Computed values

| Formula | Symmetry | Theory | Result |
|---|---|---|---|
| BMgPt3 | R-3m, No. 166 | DFT-r2SCAN | real part of the relative permittivity at 633 nm -0.19; imaginary part of the dielectric function at 633 nm 21 |
| Au7Ga2Zn2 | C2/m, No. 12 | DFT-r2SCAN | average volume of gold atoms by Bader partitioning 20.0 Å^3; average volume of zinc atoms by Bader partitioning 12.5 Å^3; average volume of gallium atoms by Bader partitioning 15.5 Å^3 |